Calculated properties

Compound	Symmetry	System	Functional	Remark	Result
Ca3FeN3	Cmcm	(001) surface, 12.4 Å film	PBEsol	-	density of states within about 0.2 eV of the Fermi level 0.399 states/eV per atom; spin polarisation near the Fermi level 8.92 %; largest spin moment on one atom 1.590 μB
(010)-oriented Mo8W3Nb surface	Cmmm, No. 65	4.7-Å-thick slab	r2SCAN	-	density of states within about 0.2 eV of the Fermi level 1.551 states/eV per atom
W2P3	C2/m, No. 12	-	HSE06	-	density of states within about 0.2 eV of the Fermi level 0.239 states/eV per atom
Fe6Co	R-3m	(0001) surface, 17.0 Å film	HISS	doubtful: the cells may be in different spin or electronic states, so their differences needn't come from the stated change	density of states within about 0.2 eV of the Fermi level 0.157 states/eV per atom; spin polarisation near the Fermi level -3.20 %; largest spin moment on one atom 3.262 μB
LaPdGa2Si	Imm2	(100) surface, 8.4 Å film	v2-sregTM	-	density of states within about 0.2 eV of the Fermi level 0.478 states/eV per atom
Pd4Au3Sn2	C2/m	(010) surface, 4.1 Å film	HSE06	doubtful	density of states within about 0.2 eV of the Fermi level 0.356 states/eV per atom
Ni6Zn2N	Fm-3m	(111) surface, 8.3 Å film	r2SCAN	-	density of states within about 0.2 eV of the Fermi level 0.515 states/eV per atom
(001)-oriented Mo4V surface	C2/m, No. 12	10.7-Å-thick slab	HSE03	-	density of states within about 0.2 eV of the Fermi level 0.629 states/eV per atom
Zr5NO2	-	(110) thin film, roughly 10 angstroms thick, using the ordered phase's crystallographic axes, outermost oxygen atoms replaced by selenium	HSE06	-	density of states within about 0.2 eV of the Fermi level 0.473 states/eV per atom
(11-20)-oriented Sn6Cu5Co surface	R-3, No. 148	10.6-Å-thick slab	BEEF-vdW	doubtful	density of states within about 0.2 eV of the Fermi level 0.635 states/eV per atom
(100)-oriented MoTaO4 surface	Cmmm, No. 65	3.5-Å-thick slab	HISS	doubtful: the k-mesh, or the interpolation on it, may be too coarse	density of states within about 0.2 eV of the Fermi level 0.049 states/eV per atom
CuNb2O6	-	(100) film, about 11 Å thick (on the ordered crystal's own axes), with Se for the outermost O	r2SCAN	-	density of states within about 0.2 eV of the Fermi level 0.148 states/eV per atom; spin polarisation near the Fermi level -31.74 %; largest spin moment on one atom 0.628 μB